First-principles data

Task: estimate the r2SCAN ΔSCF on r2SCAN+rVV10 geometries result for a surface Ir atom (bonded to 9 Ir, and to Cl and Al of the adsorbate; 0.1 Å above the adsorbate-free surface's top heavy atom) beside the adsorbed product of the step AlCl3 → AlCl2* + Cl* on bare Ir(111) (coverage 0.98 per nm²) (remark: its lab check passed, but had no case like this; the product may have lower forms).
Answer: Ir 4f7/2 BE (vs. E_F, one-point calibration to experiment) 60.51 eV, XPS chemical shift of Ir 4f7/2 from the substrate component -0.29 eV, initial-state part of BE(Ir 4f7/2) − BE(substrate Ir 4f7/2) -0.32 eV and final-state relaxation term in BE(Ir 4f7/2) − BE(substrate Ir 4f7/2) 0.03 eV